DFT results

Fe13 Si3 (space group Amm2, no. 38)
functional: r²SCAN
N_3d(EF) of Fe in states/(eV·Fe atom): 0.46
N_3p(EF) of Si in states/(eV·Si atom): 0.16

Ga1 Mg1 Pt4 Sc2 (space group R-3m, no. 166)
functional: r²SCAN
N_3d(EF) of Sc in states/(eV·Sc atom): 0.47
N_5d(EF) of Pt in states/(eV·Pt atom): 0.28
N_4s(EF) of Ga in states/(eV·Ga atom): 0.099
N_4p(EF) of Ga in states/(eV·Ga atom): 0.37

Fe1 Sc1 Zn11 (space group C2/m, no. 12)
functional: r²SCAN
N_3d(EF) of Sc in states/(eV·Sc atom): 0.90
N_3d(EF) of Fe in states/(eV·Fe atom): 1.08
N_3d(EF) of Zn in states/(eV·Zn atom): 0.008

C12 Rh5 Tb8 (space group C2/m, no. 12)
functional: r²SCAN
N_5d(EF) of Tb in states/(eV·Tb atom): 0.26
N_4d(EF) of Rh in states/(eV·Rh atom): 0.24
N_2p(EF) of C in states/(eV·C atom): 0.12